Relaxed structures from a DFT study of Se on N's site in YAl3N4 (Cm)

They can include metastable forms and reference structures, such as a clean host or a free molecule. Learned potentials proposed many of the starting structures, and made any amorphous part.

A periodic cell (Al27N35SeY9, charge +1), relaxed in r2SCAN with forces of up to 0.23 eV/Å left:
72
Lattice="0 -9.8123 0 9.1326 0 5.0285 -8.6343 -4.9061 5.0669" pbc="T T T"
N 0.054 -8.135 1.32
N 0.053 -1.678 1.32
N 0.13 -4.907 1.387
Al 1.835 -4.906 2.12
Al 1.656 -7.91 2.178
Al 1.658 -1.9 2.176
Al -1.381 -8.164 2.485
Al -1.367 -4.907 2.483
Al -1.382 -1.649 2.485
N -1.23 -9.812 3.434
N 4.721 -4.906 3.439
N 4.855 -8.132 3.508
N -1.277 -6.539 3.489
N -1.277 -3.275 3.488
N 4.857 -1.682 3.51
N -4.636 -9.81 3.947
N -4.66 -6.557 3.859
N -4.66 -3.251 3.858
N 1.21 -8.134 3.988
N 1.238 -4.905 3.987
N 1.207 -1.677 3.986
Al -5.525 -4.905 4.053
Al -5.531 -11.437 4.428
Al -5.532 -8.185 4.427
Al 0.357 -9.812 4.475
Al 0.332 -6.524 4.527
Al 6.332 -4.907 4.462
Al 0.331 -3.288 4.527
Al 6.398 -8.082 4.579
Al 6.402 -1.731 4.579
Y 3.212 -8.186 4.956
Y 3.193 -4.91 5.022
Y 3.21 -1.628 4.955
Y -2.715 -9.815 5.054
Y -2.798 -6.503 5.086
Y -8.596 -4.909 5.07
Y -2.799 -3.311 5.085
N 3.355 -9.815 6.327
N 3.366 -6.577 6.325
N 3.365 -3.24 6.325
N -2.573 -11.461 6.389
N -2.573 -8.168 6.389
N -2.337 -4.908 6.389
N 0.09 -9.812 6.495
N 6.036 -8.181 6.517
N 0.138 -6.581 6.516
Se -5.713 -4.903 6.511
N 6.017 -4.906 6.477
N 0.137 -3.233 6.517
N 6.036 -1.631 6.516
N -5.842 -11.406 6.555
N -5.842 -8.218 6.557
Al -0.865 -11.443 7.129
Al 5.047 -9.813 7.107
Al -0.865 -8.181 7.129
Al 5.075 -6.57 7.064
Al -0.667 -4.908 7.115
Al 5.074 -3.241 7.064
Al 1.872 -9.814 7.442
Al 1.871 -6.6 7.42
Al 1.87 -3.213 7.419
Al -4.016 -11.445 7.538
Al -4.016 -8.18 7.538
Al -3.285 -4.907 7.916
N 1.909 -4.907 8.329
N 2.002 -11.433 8.447
N 2.002 -8.194 8.446
N -1.381 -11.411 9.013
N -1.38 -8.215 9.013
N -1.475 -4.906 9.007
Y 0.524 -11.4 10.068
Y 0.526 -8.224 10.067

A periodic cell (Al27N35SeY9, charge -1), relaxed in r2SCAN with forces of up to 0.21 eV/Å left:
72
Lattice="0 -9.8123 0 9.1326 0 5.0285 -8.6343 -4.9061 5.0669" pbc="T T T"
N 0.057 -8.108 1.391
N 0.034 -1.719 1.37
N 0.154 -4.92 1.46
Al 1.596 -7.865 2.378
Al 1.732 -4.948 2.443
N 2.776 -3.343 2.352
Al 1.559 -1.933 2.374
Al -1.415 -8.165 2.546
Al -1.437 -1.666 2.542
Al -1.357 -4.896 2.581
Al 4.684 -3.298 2.649
Al 4.709 -6.509 2.691
N 2.805 -6.498 2.759
N -1.387 -9.825 3.491
Al -5.416 -8.166 3.509
N -4.597 -9.768 3.586
N 5.031 -8.165 3.581
N -1.398 -6.556 3.56
N 4.983 -4.881 3.602
N -4.674 -3.314 3.635
N -1.426 -3.253 3.586
N 5.021 -1.663 3.554
N -4.636 -6.514 3.691
Al -5.544 -4.902 3.884
Al -5.526 -11.417 4.107
N 1.035 -11.445 4.122
N 1.01 -8.208 4.121
N 0.956 -4.886 4.214
Al 0.188 -9.823 4.567
Al 6.554 -8.063 4.61
Al 0.191 -6.551 4.619
Al 6.534 -4.902 4.554
Al 0.165 -3.257 4.649
Al 6.547 -1.751 4.593
Y 3.179 -8.116 4.761
Y 3.139 -4.948 4.814
Y 3.195 -1.642 4.787
Y -8.354 -11.41 5.05
Y -2.945 -9.847 5.093
Y -8.383 -8.249 5.057
Y -8.489 -4.903 5.135
Y -3.029 -13.079 5.174
Y -2.93 -6.511 5.16
N 3.357 -9.79 6.125
N 3.363 -3.266 6.156
N 3.384 -6.566 6.255
N -2.617 -8.196 6.422
N -2.337 -4.885 6.396
N 6.083 -1.663 6.448
N -2.573 -11.445 6.477
N -0.002 -9.81 6.511
N 6.093 -8.152 6.468
Se -5.738 -4.91 6.496
N 6.137 -4.887 6.466
N 0.083 -13.031 6.573
N 0.048 -6.59 6.551
Al 5.114 -9.841 6.84
Al 5.163 -6.481 6.908
Al 5.084 -3.285 6.912
Al -0.653 -4.89 7.129
Al -0.857 -11.438 7.187
Al 1.811 -9.835 7.21
Al -0.887 -8.202 7.16
Al 1.8 -6.553 7.277
Al 1.868 -3.216 7.278
Al -3.131 -4.904 8.008
N 1.969 -11.409 8.182
N 1.952 -8.194 8.212
N 1.869 -4.907 8.255
N -1.346 -4.91 9.034
N -1.199 -11.41 9.084
N -1.188 -8.208 9.072

A periodic cell (Al27N35SeY9, atomic moments summing to 0.4 μB), relaxed in r2SCAN with forces of up to 0.23 eV/Å left:
72
Lattice="0 -9.8123 0 9.1326 0 5.0285 -8.6343 -4.9061 5.0669" pbc="T T T"
N 0.06 -8.106 1.363
N 0.141 -4.955 1.422
N 0.045 -1.693 1.355
N 2.781 -3.34 1.62
Al 1.645 -1.901 2.234
Al 1.78 -4.933 2.298
Al 1.598 -7.874 2.35
Al -1.381 -8.159 2.535
N 2.813 -6.488 2.512
Al -1.36 -4.918 2.529
Al -1.428 -1.657 2.495
Al 4.69 -6.513 2.661
N -1.298 -9.838 3.455
N -1.33 -6.541 3.544
N 4.893 -4.838 3.532
N -1.357 -3.257 3.522
N 4.908 -1.663 3.512
N 4.991 -8.152 3.585
N -4.652 -3.282 3.728
N -4.625 -9.799 3.809
N -4.691 -6.555 3.817
N 1.173 -11.48 4.035
Al -5.552 -11.447 4.042
Al -5.541 -4.895 3.986
N 1.054 -8.19 4.103
N 1.069 -4.852 4.112
Al -5.523 -8.208 4.289
Al 0.277 -9.837 4.526
Al 6.443 -4.894 4.533
Al 6.499 -8.08 4.635
Al 0.257 -6.524 4.603
Al 0.242 -3.255 4.581
Al 6.455 -1.733 4.579
Y 3.179 -8.141 4.803
Y 3.156 -4.971 4.87
Y 3.228 -1.625 4.93
Y -8.42 -11.414 5.011
Y -2.899 -13.092 5.136
Y -2.788 -9.829 5.08
Y -8.534 -8.252 5.076
Y -2.865 -6.493 5.117
Y -8.539 -4.903 5.115
N 3.359 -9.754 6.226
N 3.368 -3.311 6.22
N 3.366 -6.58 6.268
N -2.577 -8.161 6.39
N -2.336 -4.894 6.4
N 0.078 -13.042 6.529
N -2.595 -11.449 6.454
N 0.028 -9.808 6.5
N 6.082 -8.165 6.529
Se -5.739 -4.857 6.503
N 6.073 -4.924 6.49
N 6.024 -1.639 6.474
N 0.115 -6.582 6.559
Al 5.067 -9.771 7
Al 5.08 -6.566 7.018
Al 5.086 -3.298 6.965
Al -0.871 -8.177 7.147
Al -0.662 -4.907 7.135
Al -0.864 -11.439 7.172
Al 1.833 -9.777 7.305
Al 1.843 -3.255 7.288
Al 1.871 -6.598 7.376
Al -3.976 -8.182 7.59
Al -3.206 -4.892 7.97
N 1.954 -11.428 8.176
N 1.889 -4.903 8.295
N 1.991 -8.204 8.393
N -1.294 -8.194 9.043
N -1.397 -4.92 9.033
N -1.274 -11.406 9.068

A periodic cell (Al27N35SeY9, charge +1), relaxed in r2SCAN with forces of up to 0.42 eV/Å left:
72
Lattice="0 -9.8123 0 9.1326 0 5.0285 -8.6343 -4.9061 5.0669" pbc="T T T"
Y 0.079 -9.814 0.149
N 0.151 -4.908 1.315
N 0.142 -8.11 1.369
N 0.141 -1.706 1.369
Al 1.821 -8.114 2.109
Al 1.842 -4.907 2.075
Al 1.821 -1.698 2.109
Al -1.337 -8.174 2.444
Al -1.338 -1.639 2.445
Al 4.297 -9.813 2.533
Al -1.293 -4.906 2.463
N -1.216 -9.812 3.424
N -1.19 -6.55 3.436
N 4.717 -4.908 3.39
N -1.19 -3.263 3.438
N 4.678 -8.2 3.455
N 4.675 -1.616 3.454
N -4.797 -6.528 3.891
N 1.252 -4.906 3.939
N -4.797 -3.28 3.893
N -4.577 -9.81 4.021
N 1.286 -8.178 3.957
N 1.286 -1.632 3.957
Al -5.608 -4.905 4.431
Al 6.314 -4.906 4.419
Al -5.559 -11.403 4.51
Al 0.403 -9.812 4.452
Al -5.561 -8.219 4.51
Al 6.338 -8.203 4.454
Al 0.402 -6.546 4.497
Al 0.403 -3.266 4.497
Al 6.337 -1.607 4.453
Y -2.838 -12.896 4.798
Y -2.839 -6.743 4.791
Y 3.19 -4.906 4.975
Y 3.191 -11.434 5.071
Y -2.635 -9.815 5.119
Y 3.191 -8.19 5.07
N 3.387 -6.519 6.332
N 3.388 -3.294 6.334
N -2.554 -11.512 6.383
N 3.363 -9.811 6.434
N -2.555 -8.119 6.383
N -5.807 -11.447 6.532
N 0.08 -9.812 6.493
N -5.808 -8.179 6.532
N 6.029 -8.171 6.519
N 0.275 -6.601 6.535
N -5.934 -4.906 6.497
Se -2.35 -4.911 6.454
N 6.056 -4.905 6.498
N 0.275 -3.211 6.536
N 6.028 -1.639 6.519
Al 5.063 -6.522 7.047
Al 5.064 -3.288 7.048
Al -0.84 -11.488 7.123
Al -0.841 -8.137 7.122
Al 5.072 -9.81 7.161
Al -0.168 -4.905 7.391
Al 1.991 -13.001 7.507
Al -4.031 -11.468 7.509
Al 1.846 -9.812 7.491
Al -4.032 -8.16 7.508
Al 1.99 -6.625 7.505
N 1.82 -4.907 8.389
N 2.001 -11.406 8.503
N 2 -8.219 8.504
N -1.46 -11.461 8.981
N -1.461 -8.16 8.981
N -1.299 -4.904 9.098
Y 0.459 -11.443 10.065
Y 0.459 -8.185 10.066

A periodic cell (Al27N35SeY9, charge -1), relaxed in r2SCAN with forces of up to 0.24 eV/Å left:
72
Lattice="0 -9.8123 0 9.1326 0 5.0285 -8.6343 -4.9061 5.0669" pbc="T T T"
Y 0.189 -9.821 0.224
N 0.103 -4.916 1.331
N 0.081 -8.059 1.389
N 0.082 -1.769 1.392
N 2.489 -9.82 1.524
Al 1.753 -8.108 2.144
Al 1.793 -4.915 2.087
Al 1.756 -1.721 2.145
Al -1.391 -8.163 2.468
Al -1.317 -4.916 2.518
Al -1.394 -1.665 2.466
N -1.213 -9.821 3.399
N 4.689 -8.25 3.374
N 4.689 -4.919 3.404
N 4.686 -1.589 3.371
N -1.29 -6.562 3.511
N -1.287 -3.268 3.507
N -4.898 -13.013 3.803
N -4.922 -6.624 3.793
N 1.178 -4.915 3.945
N -4.577 -9.818 4.018
N 1.246 -8.173 3.979
N 1.253 -1.657 3.981
N 7.401 -9.822 4.193
Al 0.384 -9.822 4.449
Al 6.348 -8.254 4.436
Al 6.291 -4.916 4.419
Al 6.349 -1.58 4.431
Al -5.572 -11.372 4.514
Al -5.577 -8.273 4.52
Al 0.347 -6.563 4.563
Al -5.393 -4.912 4.618
Al 0.348 -3.267 4.558
Y -2.974 -13.075 4.926
Y -2.982 -6.585 4.92
Y 3.208 -11.426 5.006
Y 3.196 -8.212 5.002
Y 3.125 -4.912 4.968
Y 9.052 -3.292 4.989
Y -2.623 -9.826 5.09
N 3.444 -6.547 6.249
N 3.438 -3.281 6.26
N -2.565 -11.523 6.365
N 3.338 -9.817 6.409
N -2.564 -8.133 6.361
N 0.056 -9.825 6.48
N 6.01 -8.189 6.506
N 6.062 -4.914 6.51
N 6.004 -1.639 6.505
N 0.422 -12.97 6.566
N -5.832 -11.45 6.551
N -5.831 -8.195 6.553
N 0.436 -6.685 6.569
Se -1.954 -4.93 6.571
Al 5.083 -6.555 7.03
Al 5.08 -3.273 7.038
Al -0.835 -11.53 7.103
Al 5.05 -9.818 7.149
Al -0.832 -8.121 7.101
Al -4.272 -4.919 7.331
Al 0.108 -4.923 7.426
Al -4.024 -11.48 7.508
Al 1.817 -9.821 7.472
Al -4.022 -8.169 7.508
Al 2.171 -12.984 7.583
Al 2.199 -6.659 7.597
N 1.858 -4.914 8.39
N 1.99 -11.368 8.532
N 1.987 -8.282 8.539
N -1.489 -11.473 8.967
N -1.492 -8.17 8.965
Y 0.424 -11.442 10.052

A periodic cell (Al27N35SeY9, charge -1, atomic moments summing to 1.2 μB), relaxed in r2SCAN with forces of up to 0.35 eV/Å left:
72
Lattice="0 -9.8123 0 9.1326 0 5.0285 -8.6343 -4.9061 5.0669" pbc="T T T"
Y 0.191 -9.813 0.17
N 0.129 -4.907 1.341
N 0.138 -8.1 1.38
N 0.137 -1.714 1.382
Al 1.824 -8.123 2.117
Al 1.827 -4.906 2.089
Al 1.824 -1.687 2.119
Al -1.341 -8.168 2.463
Al -1.342 -4.907 2.477
Al -1.343 -1.646 2.464
Al 4.207 -9.814 2.688
N -1.208 -9.813 3.409
N 4.745 -4.909 3.37
N 4.751 -8.121 3.483
N -1.226 -6.543 3.453
N -1.229 -3.27 3.454
N 4.746 -1.7 3.486
N -4.849 -13.019 3.822
N -4.858 -6.603 3.816
N -4.587 -9.809 4.017
N 1.233 -8.146 3.955
N 1.241 -4.905 3.951
N 1.231 -1.664 3.957
N 7.398 -9.81 4.152
Al 0.4 -9.811 4.44
Al -5.516 -4.905 4.392
Al 6.329 -4.906 4.41
Al -5.565 -11.383 4.49
Al -5.569 -8.24 4.492
Al 6.374 -8.198 4.485
Al 0.372 -6.535 4.519
Al 0.371 -3.277 4.518
Al 6.373 -1.614 4.484
Y -2.911 -6.603 4.803
Y -2.906 -3.23 4.818
Y 3.173 -11.389 5.002
Y 3.174 -8.232 5
Y 3.204 -4.904 4.952
Y 9.101 -3.28 5.011
Y -2.633 -9.816 5.094
N -2.547 -11.523 6.349
N -2.547 -8.11 6.348
N 3.384 -6.532 6.279
N 3.385 -3.278 6.282
N 3.359 -9.81 6.447
N -5.953 -4.904 6.419
N -5.811 -11.442 6.536
N 0.075 -9.813 6.477
N -5.811 -8.183 6.538
N 6.039 -8.171 6.526
N 0.294 -6.609 6.547
N 6.034 -4.905 6.468
N 0.29 -3.205 6.546
N 6.039 -1.637 6.525
Se -2.32 -4.918 6.634
Al 5.044 -6.548 7.02
Al 5.046 -3.26 7.025
Al -0.849 -11.502 7.105
Al -0.849 -8.122 7.104
Al 5.064 -9.809 7.154
Al -0.14 -4.906 7.427
Al 2.024 -12.992 7.493
Al -3.988 -11.462 7.501
Al 1.831 -9.812 7.474
Al -3.988 -8.166 7.5
Al 2.029 -6.632 7.495
N 1.838 -4.905 8.347
N 1.98 -11.393 8.502
N 1.978 -8.233 8.503
N -1.426 -11.45 8.98
N -1.428 -8.172 8.98
Y 0.47 -11.439 10.077

A periodic cell (Al27N35SeY9, charge -3), relaxed in r2SCAN with forces of up to 0.19 eV/Å left:
72
Lattice="0 -9.8123 0 9.1326 0 5.0285 -8.6343 -4.9061 5.0669" pbc="T T T"
N 0.101 -8.187 1.271
N 0.212 -4.909 1.305
N 0.096 -1.63 1.271
Al 1.917 -4.907 2.047
Al 1.757 -8.171 2.085
Al 1.754 -1.644 2.083
Al -1.346 -4.91 2.336
Al -1.354 -8.208 2.384
Al -1.355 -1.61 2.386
Al 3.794 -9.814 2.972
N -1.216 -6.553 3.226
N -1.214 -3.268 3.228
N 4.785 -4.909 3.296
N -1.231 -9.814 3.412
N 4.625 -7.93 3.657
N 4.62 -1.886 3.658
N 1.107 -8.065 3.921
N 1.411 -4.902 3.899
N -4.579 -3.276 3.95
N 1.106 -1.74 3.919
N -4.581 -9.816 4.009
N 7.19 -9.81 3.979
N -4.569 -6.544 3.953
Al 0.411 -9.81 4.38
Al 0.318 -6.379 4.421
Al 6.351 -4.905 4.374
Al 0.318 -3.429 4.423
Al -5.456 -11.462 4.508
Al -5.455 -8.165 4.509
Al 6.282 -8.164 4.489
Al -5.468 -4.91 4.505
Al 6.279 -1.647 4.489
Y -2.575 -6.548 4.898
Y -2.582 -3.26 4.892
Y 3.361 -4.907 4.989
Y 2.998 -11.435 5.076
Y -2.657 -9.809 5.086
Y 3.003 -8.183 5.075
N -2.501 -11.502 6.368
N -2.502 -8.118 6.373
N 3.394 -6.501 6.402
N -6.062 -4.909 6.405
N 6.023 -4.906 6.393
N 3.39 -3.31 6.397
N -5.802 -11.472 6.498
N 0.147 -9.813 6.533
N 3.372 -9.811 6.454
N -5.803 -8.157 6.498
N 6.034 -8.197 6.511
N 6.031 -1.619 6.512
N 0.225 -13.023 6.594
N 0.223 -6.599 6.596
Se -3.005 -4.901 6.764
Al -0.642 -4.904 6.941
Al -0.813 -11.463 7.143
Al 5.066 -9.814 7.126
Al -0.812 -8.16 7.145
Al 5.085 -6.557 7.09
Al 5.081 -3.258 7.085
Al -4.008 -11.471 7.493
Al 1.926 -9.813 7.549
Al -4.011 -8.158 7.496
Al 1.964 -6.537 7.529
Al 1.965 -3.279 7.528
N 2.075 -11.452 8.517
N 2.077 -8.175 8.514
N 2.068 -4.908 8.469
N -1.392 -11.444 8.994
N -1.391 -8.176 8.996
Y 0.534 -4.907 10.021
Y 0.53 -11.449 10.063
Y 0.53 -8.179 10.063

A periodic cell (Al27N35SeY9, charge -2, atomic moments summing to 0.6 μB), relaxed in r2SCAN:
72
Lattice="0 -9.8123 0 9.1326 0 5.0285 -8.6343 -4.9061 5.0669" pbc="T T T"
N 0.082 -8.159 1.283
N 0.079 -1.675 1.289
N 0.11 -4.915 1.388
N 2.558 -9.822 1.49
Al 1.758 -8.175 2.044
Al 1.758 -1.656 2.048
Al 1.83 -4.914 2.087
Al -1.4 -8.22 2.397
Al -1.406 -1.615 2.399
Al -1.392 -4.913 2.525
N -1.235 -9.824 3.412
N 4.631 -8.204 3.444
N -1.209 -6.613 3.408
N 4.682 -4.92 3.399
N -1.215 -3.217 3.417
N 4.62 -1.645 3.444
N 1.276 -8.233 3.856
N 1.282 -1.594 3.865
N -4.708 -13.057 4.003
N -4.644 -9.817 4.014
N -4.751 -6.571 3.981
N 1.279 -4.911 3.963
Al 0.376 -9.82 4.392
Al 0.413 -6.631 4.362
Al 6.295 -4.913 4.424
Al 0.413 -3.195 4.363
Al -5.527 -11.436 4.53
Al -5.538 -8.207 4.531
Al 6.253 -8.204 4.582
Al 6.253 -1.621 4.575
N 7.074 -9.816 4.724
Al -5.048 -4.911 4.895
Y 3.136 -8.182 5.04
Y -2.711 -6.499 5.002
Y 9.08 -6.519 5.02
Y 9.074 -3.311 5.022
Y 3.147 -11.447 5.051
Y -2.691 -9.833 5.064
Y 3.233 -4.904 5.053
Y -2.678 -3.384 5.06
N 0.426 -6.791 6.296
N 0.396 -3.053 6.302
N -2.573 -11.492 6.403
N 3.327 -9.809 6.404
N -2.575 -8.171 6.394
N 3.454 -6.553 6.35
N 3.451 -3.265 6.37
N -5.854 -11.456 6.535
N 0.082 -9.822 6.505
N -5.853 -8.186 6.533
N 6.026 -4.912 6.49
N 5.95 -8.125 6.632
N 5.942 -1.697 6.623
Al 0.269 -4.922 6.759
Al -0.852 -11.484 7.1
Al -0.852 -8.149 7.092
Se -1.887 -4.987 7.109
Al 5.038 -9.815 7.159
Al 5.073 -6.519 7.178
Al 5.078 -3.301 7.194
Al -4.261 -4.921 7.434
Al 2.018 -12.973 7.478
Al -4.056 -11.489 7.509
Al 1.84 -9.819 7.498
Al -4.054 -8.164 7.506
Al 2.04 -6.668 7.484
N 1.614 -4.915 8.024
N 1.998 -11.421 8.52
N 1.993 -8.223 8.523
N -1.471 -11.48 8.999
N -1.474 -8.157 8.995
Y 0.546 -4.919 10.027

A periodic cell (Al27N35SeY9, atomic moments summing to 0.6 μB), relaxed in r2SCAN with forces of up to 0.30 eV/Å left:
72
Lattice="0 -9.8123 0 9.1326 0 5.0285 -8.6343 -4.9061 5.0669" pbc="T T T"
Y 0.158 -9.813 0.185
N 0.124 -4.908 1.323
N 0.138 -8.092 1.387
N 0.137 -1.721 1.388
Al 1.82 -8.105 2.12
Al 1.817 -4.907 2.078
Al 1.82 -1.707 2.121
Al 4.369 -9.812 2.488
Al -1.352 -8.168 2.46
Al -1.315 -4.907 2.488
Al -1.353 -1.645 2.46
N -1.215 -9.813 3.408
N 4.695 -8.207 3.447
N 4.717 -4.907 3.383
N 4.693 -1.608 3.444
N -1.236 -6.554 3.468
N -1.236 -3.26 3.466
N -4.885 -13.016 3.807
N -4.885 -6.606 3.808
N 1.215 -4.906 3.939
N -4.578 -9.81 4.015
N 1.271 -8.173 3.961
N 1.272 -1.638 3.962
N 7.391 -9.813 4.132
Al 0.39 -9.813 4.447
Al -5.498 -4.906 4.428
Al 6.308 -4.907 4.414
Al -5.575 -11.371 4.497
Al -5.575 -8.251 4.499
Al 6.356 -8.22 4.466
Al 0.372 -6.55 4.526
Al 0.371 -3.264 4.525
Al 6.356 -1.594 4.464
Y -2.938 -13.012 4.812
Y -2.936 -6.608 4.816
Y 3.163 -4.908 4.949
Y 3.189 -11.421 5.045
Y 3.187 -8.204 5.045
Y 9.075 -6.537 4.999
Y 9.074 -3.276 5.001
Y -2.63 -9.813 5.109
N 3.398 -6.528 6.277
N 3.397 -3.288 6.277
N -2.565 -11.533 6.358
N 3.347 -9.812 6.432
N -2.566 -8.093 6.356
N -5.813 -11.44 6.537
N 0.055 -9.813 6.476
N -5.814 -8.185 6.539
N 6.024 -8.176 6.509
N -5.93 -4.905 6.521
Se -2.169 -4.908 6.542
N 6.046 -4.906 6.492
N 6.023 -1.636 6.509
N 0.34 -6.626 6.555
N 0.338 -3.191 6.555
Al 5.059 -6.543 7.021
Al 5.058 -3.269 7.021
Al -0.852 -11.514 7.105
Al -0.853 -8.113 7.105
Al 5.062 -9.811 7.157
Al -0.051 -4.908 7.436
Al 2.068 -12.985 7.533
Al -4.014 -11.47 7.502
Al 1.812 -9.812 7.476
Al -4.015 -8.155 7.501
Al 2.069 -6.641 7.533
N 1.85 -4.908 8.385
N 1.975 -11.378 8.512
N 1.975 -8.248 8.514
N -1.469 -11.464 8.975
N -1.47 -8.16 8.974

A periodic cell (Al27N35SeY9, charge +1), relaxed in r2SCAN with forces of up to 0.18 eV/Å left:
72
Lattice="0 -9.8123 0 9.1326 0 5.0285 -8.6343 -4.9061 5.0669" pbc="T T T"
N 0.203 -4.906 1.277
N 0.138 -8.162 1.364
N 0.139 -1.651 1.363
Al 1.857 -8.189 2.104
Al 1.891 -4.905 2.057
Al 1.857 -1.621 2.103
Al -1.415 -7.946 2.31
Al -1.414 -1.87 2.307
Al -1.288 -4.907 2.396
N 4.755 -4.904 3.35
N -1.167 -6.474 3.393
N -1.166 -3.34 3.393
N 4.736 -8.251 3.468
N 4.737 -1.558 3.467
Se -1.559 -9.818 3.764
N -4.79 -9.809 3.879
N -4.601 -6.522 3.942
N 1.323 -4.905 3.916
N -4.601 -3.284 3.942
N 1.327 -11.435 3.985
N 1.327 -8.186 3.987
Al -5.552 -11.513 4.381
Al 6.355 -8.195 4.446
Al -5.551 -8.108 4.38
Al 0.429 -6.531 4.447
Al 6.359 -4.905 4.44
Al 0.431 -3.28 4.446
Al 6.355 -1.614 4.445
Al -5.498 -4.904 4.468
Al 0.6 -9.811 4.717
Y -2.648 -13.035 5.011
Y -2.649 -6.582 5.012
Y 3.244 -4.907 4.983
Y 3.263 -8.166 5.074
Y -8.597 -4.907 5.077
Y 3.262 -1.648 5.072
Y -3.522 -9.811 5.677
N -2.581 -4.903 6.341
N 3.364 -9.814 6.365
N 5.996 -8.138 6.445
N 3.355 -6.495 6.371
N 3.354 -3.318 6.371
N 5.995 -1.672 6.442
N -2.539 -11.503 6.466
N -5.735 -11.446 6.512
N -5.736 -8.177 6.51
N -2.54 -8.118 6.465
N 0.104 -6.529 6.47
N -5.828 -4.904 6.517
N 6.046 -4.904 6.459
N 0.104 -3.28 6.469
N 0.197 -9.81 6.623
Al -0.827 -11.44 7.134
Al 5.067 -9.811 7.136
Al -0.827 -8.181 7.135
Al 5.049 -6.495 7.103
Al -0.876 -4.904 7.104
Al 5.048 -3.313 7.103
Al 1.854 -6.5 7.45
Al 1.947 -9.811 7.538
Al -4.041 -4.904 7.47
Al 1.853 -3.309 7.451
Al -3.991 -11.582 7.619
Al -3.992 -8.039 7.621
N 1.99 -11.499 8.435
N 1.991 -8.122 8.433
N 2.005 -4.905 8.481
N -1.413 -11.457 9.018
N -1.411 -8.166 9.017
N -1.38 -4.904 8.995
Y 0.533 -11.456 10.046
Y 0.535 -8.169 10.043

A periodic cell (Al27N35SeY9, charge -1), relaxed in r2SCAN with forces of up to 0.12 eV/Å left:
72
Lattice="0 -9.8123 0 9.1326 0 5.0285 -8.6343 -4.9061 5.0669" pbc="T T T"
N 0.052 -4.79 1.256
N 0.136 -8.113 1.415
N 0.142 -1.603 1.426
Al 1.781 -4.869 1.973
Al 1.946 -7.975 2.11
Al 1.877 -1.589 2.135
Al -1.435 -1.841 2.335
Al -1.385 -7.95 2.383
Al -1.351 -4.877 2.428
Al 4.809 -6.775 2.949
N -1.2 -6.446 3.429
N 4.896 -4.805 3.418
N -1.219 -3.306 3.433
N 4.787 -1.561 3.477
N 4.983 -8.48 3.639
N -4.75 -9.785 3.846
Se -1.661 -9.854 3.867
N -4.614 -6.509 3.91
N 1.246 -4.887 3.857
N -4.605 -3.253 3.903
N 1.339 -11.436 4.01
N 1.211 -8.206 4.008
N 7.263 -6.564 4.019
Al -5.627 -11.467 4.225
Al -5.537 -8.117 4.325
Al -5.479 -4.879 4.431
Al 0.402 -3.271 4.441
Al 0.402 -6.53 4.453
Al 6.435 -4.875 4.511
Al 6.404 -1.602 4.458
Al 6.512 -8.272 4.584
Al 0.552 -9.826 4.713
Y 3.227 -4.989 4.809
Y 3.232 -8.15 4.92
Y -2.689 -6.639 5.011
Y -8.468 -14.667 5.142
Y -2.686 -13.031 5.066
Y -8.453 -11.406 5.058
Y 3.299 -1.667 5.08
Y -3.733 -9.941 5.835
N -6.159 -11.283 6.045
N 3.371 -9.789 6.328
N 3.354 -6.53 6.323
N -2.552 -4.952 6.332
N 3.354 -3.399 6.303
N -2.566 -8.215 6.418
N 0.074 -3.311 6.446
N 5.992 -1.675 6.423
N -5.743 -8.16 6.526
N 6.056 -8.141 6.516
N 0.102 -6.546 6.469
N -5.801 -4.86 6.516
N 6.047 -4.904 6.49
N -2.592 -11.561 6.596
N 0.152 -9.818 6.611
Al 5.064 -9.775 7.106
Al -0.852 -8.207 7.109
Al 5.038 -6.505 7.065
Al -0.85 -4.936 7.116
Al 5.026 -3.337 7.069
Al -0.831 -11.465 7.19
Al 1.909 -9.802 7.45
Al 1.876 -6.517 7.414
Al 1.845 -3.345 7.367
Al -3.98 -4.924 7.496
Al -3.913 -8.03 7.664
N 1.928 -11.511 8.247
N 1.997 -8.144 8.404
N 2.027 -4.915 8.449
N -1.368 -8.142 8.999
N -1.216 -4.968 9.035
Y 0.55 -8.064 10.028

A periodic cell (Al27N35SeY9, atomic moments summing to 0.6 μB), relaxed in r2SCAN with forces of up to 0.24 eV/Å left:
72
Lattice="0 -9.8123 0 9.1326 0 5.0285 -8.6343 -4.9061 5.0669" pbc="T T T"
N 0.181 -4.894 1.277
N 0.133 -8.163 1.369
N 0.13 -1.647 1.389
Al 1.858 -8.169 2.109
Al 1.872 -4.903 2.052
Al 1.855 -1.62 2.117
Al -1.415 -7.956 2.317
Al -1.432 -1.866 2.32
Al -1.298 -4.9 2.405
Al 4.546 -6.674 2.706
N 4.803 -4.802 3.332
N -1.159 -6.477 3.384
N -1.19 -3.333 3.411
N 4.797 -8.348 3.464
N 4.756 -1.55 3.468
Se -1.59 -9.832 3.804
N -4.774 -9.807 3.887
N -4.604 -6.521 3.945
N 1.292 -4.886 3.906
N -4.599 -3.286 3.941
N 1.331 -11.438 3.998
N 1.292 -8.209 3.986
N 7.231 -6.545 3.986
Al -5.558 -11.508 4.36
Al -5.547 -8.112 4.376
Al 0.437 -6.533 4.439
Al 6.368 -4.885 4.445
Al 6.367 -1.609 4.447
Al 6.371 -8.213 4.451
Al -5.497 -4.903 4.464
Al 0.42 -3.274 4.453
Al 0.597 -9.821 4.728
Y 3.251 -4.942 4.908
Y 3.267 -8.13 5.012
Y -2.647 -6.593 4.987
Y -2.665 -13.016 5.051
Y -8.582 -4.908 5.091
Y 3.282 -1.656 5.076
Y -3.564 -9.845 5.749
N -2.567 -4.925 6.32
N -5.787 -11.429 6.446
N 3.356 -9.806 6.357
N -2.532 -8.119 6.436
N 3.348 -6.495 6.397
N 3.351 -3.336 6.363
N 5.988 -1.672 6.439
N -5.743 -8.168 6.509
N 6.005 -8.143 6.455
N 0.111 -6.53 6.468
N -5.831 -4.905 6.515
N 6.054 -4.902 6.467
N 0.084 -3.276 6.472
N -2.599 -11.527 6.559
N 0.178 -9.815 6.629
Al 5.05 -9.8 7.131
Al -0.829 -8.177 7.128
Al 5.037 -6.494 7.094
Al -0.871 -4.912 7.101
Al 5.034 -3.328 7.098
Al -0.86 -11.441 7.162
Al 1.862 -6.501 7.449
Al 1.855 -3.316 7.434
Al 1.937 -9.807 7.521
Al -4.023 -4.926 7.459
Al -3.965 -8.001 7.613
N 1.986 -11.499 8.408
N 1.99 -8.129 8.44
N 2.001 -4.902 8.487
N -1.388 -8.15 9.013
N -1.344 -4.918 8.996
Y 0.559 -11.455 10.053
Y 0.542 -8.151 10.053
